Computed values

## AlCp adsorbed on Al/Co-terminated CoAl(110)
r²SCAN+rVV10//rev-vdW-DF2 results
remark: the same calculation in rev-vdW-DF2 missed its lab check on binding energies; the slab's lower magnetic state isn't used
adsorption Gibbs free energy ΔG$_{ads}$(T, p) at T = 200 °C and p = 10 Pa, harmonic approximation: -2.25 eV
adsorption Gibbs free energy ΔG$_{ads}$(T, p) at T = 300 °C and p = 10 Pa, harmonic approximation: -2.01 eV
adsorption Gibbs free energy ΔG$_{ads}$(T, p) at T = 400 °C and p = 10 Pa, harmonic approximation: -1.77 eV

## MoO2(acac)2 adsorbed on Mo(321), acac: acetylacetonate
r²SCAN+rVV10//rev-vdW-DF2 results
remark: the same calculation in rev-vdW-DF2 missed its lab check on binding energies; some starts fell apart, so it may be short-lived
adsorption Gibbs free energy ΔG$_{ads}$(T, p) at T = 200 °C and p = 10 Pa, harmonic approximation: -6.03 eV
adsorption Gibbs free energy ΔG$_{ads}$(T, p) at T = 300 °C and p = 10 Pa, harmonic approximation: -5.67 eV
adsorption Gibbs free energy ΔG$_{ads}$(T, p) at T = 400 °C and p = 10 Pa, harmonic approximation: -5.32 eV

## AlH$_2$(CH$_3$) adsorbate on the Al/Ni-terminated NiAl(110) facet
rev-vdW-DF2 results
remark: this method missed its lab check on binding energies
adsorption Gibbs free energy ΔG$_{ads}$(T, p) at T = 200 °C and p = 10 Pa, harmonic approximation: -0.84 eV
adsorption Gibbs free energy ΔG$_{ads}$(T, p) at T = 300 °C and p = 10 Pa, harmonic approximation: -0.58 eV
adsorption Gibbs free energy ΔG$_{ads}$(T, p) at T = 400 °C and p = 10 Pa, harmonic approximation: -0.32 eV

## CH3CHCHC(CH3)O adsorbed on Co/Si-terminated CoSi2(110)
r²SCAN+rVV10//rev-vdW-DF2 results
remark: the same calculation in rev-vdW-DF2 missed its lab check on binding energies
adsorption Gibbs free energy ΔG$_{ads}$(T, p) at T = 200 °C and p = 10 Pa, harmonic approximation: -0.89 eV
adsorption Gibbs free energy ΔG$_{ads}$(T, p) at T = 300 °C and p = 10 Pa, harmonic approximation: -0.58 eV
adsorption Gibbs free energy ΔG$_{ads}$(T, p) at T = 400 °C and p = 10 Pa, harmonic approximation: -0.27 eV

## SiCl3I adsorbed on Si-terminated tetragonal MoSi2(112)
optB88-vdW//rev-vdW-DF2 results
remark: the same calculation in rev-vdW-DF2 missed its lab check on binding energies
adsorption Gibbs free energy ΔG$_{ads}$(T, p) at T = 200 °C and p = 10 Pa, harmonic approximation: 0.65 eV
adsorption Gibbs free energy ΔG$_{ads}$(T, p) at T = 300 °C and p = 10 Pa, harmonic approximation: 0.90 eV
adsorption Gibbs free energy ΔG$_{ads}$(T, p) at T = 400 °C and p = 10 Pa, harmonic approximation: 1.15 eV

## atomic iodine adsorbed on rhodium (111)
rev-vdW-DF2 results
remark: this method missed its lab check on binding energies
adsorption Gibbs free energy ΔG$_{ads}$(T, p) at T = 200 °C and p = 10 Pa, harmonic approximation: -2.38 eV
adsorption Gibbs free energy ΔG$_{ads}$(T, p) at T = 300 °C and p = 10 Pa, harmonic approximation: -2.17 eV
adsorption Gibbs free energy ΔG$_{ads}$(T, p) at T = 400 °C and p = 10 Pa, harmonic approximation: -1.96 eV

## c-CH$_2$CH$_2$CH$_2$CHCH/Ru(10$\bar{1}$1)
RPBE//rev-vdW-DF2 results
remark: the same calculation in rev-vdW-DF2 missed its lab check on binding energies
adsorption Gibbs free energy ΔG$_{ads}$(T, p) at T = 200 °C and p = 10 Pa, harmonic approximation: 0.78 eV
adsorption Gibbs free energy ΔG$_{ads}$(T, p) at T = 300 °C and p = 10 Pa, harmonic approximation: 1.06 eV
adsorption Gibbs free energy ΔG$_{ads}$(T, p) at T = 400 °C and p = 10 Pa, harmonic approximation: 1.33 eV

## Al(CH$_3$)Cl$_2$ adsorbed on the Ni(111) surface
optB88-vdW//rev-vdW-DF2 results
remark: the same calculation in rev-vdW-DF2 missed its lab check on binding energies; a bond is so stretched that an adsorbate may be little more than its pieces; some starts fell apart, so it may be short-lived
adsorption Gibbs free energy ΔG$_{ads}$(T, p) at T = 200 °C and p = 10 Pa, harmonic approximation: -0.49 eV
adsorption Gibbs free energy ΔG$_{ads}$(T, p) at T = 300 °C and p = 10 Pa, harmonic approximation: -0.24 eV
adsorption Gibbs free energy ΔG$_{ads}$(T, p) at T = 400 °C and p = 10 Pa, harmonic approximation: 0.01 eV

## CH$_2$CCHCCH surface species on NiSi(010) with Ni and Si in the outermost layer (axis lengths b < a < c)
RPBE//rev-vdW-DF2 results
remark: the same calculation in rev-vdW-DF2 missed its lab check on binding energies
adsorption Gibbs free energy ΔG$_{ads}$(T, p) at T = 200 °C and p = 10 Pa, harmonic approximation: -1.43 eV
adsorption Gibbs free energy ΔG$_{ads}$(T, p) at T = 300 °C and p = 10 Pa, harmonic approximation: -1.08 eV
adsorption Gibbs free energy ΔG$_{ads}$(T, p) at T = 400 °C and p = 10 Pa, harmonic approximation: -0.74 eV

## SiF4 adsorbed on Si-terminated C54-TiSi2(111)
rev-vdW-DF2 results
remark: this method missed its lab check on binding energies
adsorption Gibbs free energy ΔG$_{ads}$(T, p) at T = 200 °C and p = 10 Pa, harmonic approximation: 0.88 eV
adsorption Gibbs free energy ΔG$_{ads}$(T, p) at T = 300 °C and p = 10 Pa, harmonic approximation: 1.09 eV
adsorption Gibbs free energy ΔG$_{ads}$(T, p) at T = 400 °C and p = 10 Pa, harmonic approximation: 1.29 eV

## AlH$_2$Cl adsorbate on the Al/Rh-terminated RhAl(110) facet
RPBE//rev-vdW-DF2 results
remark: the same calculation in rev-vdW-DF2 missed its lab check on binding energies
adsorption Gibbs free energy ΔG$_{ads}$(T, p) at T = 200 °C and p = 10 Pa, harmonic approximation: -1.41 eV
adsorption Gibbs free energy ΔG$_{ads}$(T, p) at T = 300 °C and p = 10 Pa, harmonic approximation: -1.17 eV
adsorption Gibbs free energy ΔG$_{ads}$(T, p) at T = 400 °C and p = 10 Pa, harmonic approximation: -0.94 eV

## ZnCl$_2$ adsorbed on the Cu(111) surface
RPBE//rev-vdW-DF2 results
remark: the same calculation in rev-vdW-DF2 missed its lab check on binding energies; some starts fell apart, so it may be short-lived
adsorption Gibbs free energy ΔG$_{ads}$(T, p) at T = 200 °C and p = 10 Pa, harmonic approximation: 0.87 eV
adsorption Gibbs free energy ΔG$_{ads}$(T, p) at T = 300 °C and p = 10 Pa, harmonic approximation: 1.09 eV
adsorption Gibbs free energy ΔG$_{ads}$(T, p) at T = 400 °C and p = 10 Pa, harmonic approximation: 1.31 eV

## adsorbed SiH$_3$F on the Ni-terminated (100) surface of δ-Ni$_2$Si (axis convention b < a < c)
optB88-vdW//rev-vdW-DF2 results
remark: the same calculation in rev-vdW-DF2 missed its lab check on binding energies
adsorption Gibbs free energy ΔG$_{ads}$(T, p) at T = 200 °C and p = 10 Pa, harmonic approximation: -0.46 eV
adsorption Gibbs free energy ΔG$_{ads}$(T, p) at T = 300 °C and p = 10 Pa, harmonic approximation: -0.21 eV
adsorption Gibbs free energy ΔG$_{ads}$(T, p) at T = 400 °C and p = 10 Pa, harmonic approximation: 0.03 eV

## Al(C2H5)2Cp adsorbed on Al/Sc-terminated Al3Sc(111)
r²SCAN+rVV10//rev-vdW-DF2 results
remark: the same calculation in rev-vdW-DF2 missed its lab check on binding energies
adsorption Gibbs free energy ΔG$_{ads}$(T, p) at T = 200 °C and p = 10 Pa, harmonic approximation: -0.20 eV
adsorption Gibbs free energy ΔG$_{ads}$(T, p) at T = 300 °C and p = 10 Pa, harmonic approximation: 0.12 eV
adsorption Gibbs free energy ΔG$_{ads}$(T, p) at T = 400 °C and p = 10 Pa, harmonic approximation: 0.44 eV

## WOI$_2$ adsorbed on the Si-terminated (112) surface of tetragonal WSi$_2$
optB88-vdW//rev-vdW-DF2 results
remark: the same calculation in rev-vdW-DF2 missed its lab check on binding energies; the surface itself rearranges; some starts fell apart, so it may be short-lived
adsorption Gibbs free energy ΔG$_{ads}$(T, p) at T = 200 °C and p = 10 Pa, harmonic approximation: -3.06 eV
adsorption Gibbs free energy ΔG$_{ads}$(T, p) at T = 300 °C and p = 10 Pa, harmonic approximation: -2.74 eV
adsorption Gibbs free energy ΔG$_{ads}$(T, p) at T = 400 °C and p = 10 Pa, harmonic approximation: -2.43 eV

## TiI₄ adsorbed on the Al-terminated Al₃Ti(110) surface
optB88-vdW//rev-vdW-DF2 results
remark: the same calculation in rev-vdW-DF2 missed its lab check on binding energies
adsorption Gibbs free energy ΔG$_{ads}$(T, p) at T = 200 °C and p = 10 Pa, harmonic approximation: -1.03 eV
adsorption Gibbs free energy ΔG$_{ads}$(T, p) at T = 300 °C and p = 10 Pa, harmonic approximation: -0.75 eV
adsorption Gibbs free energy ΔG$_{ads}$(T, p) at T = 400 °C and p = 10 Pa, harmonic approximation: -0.48 eV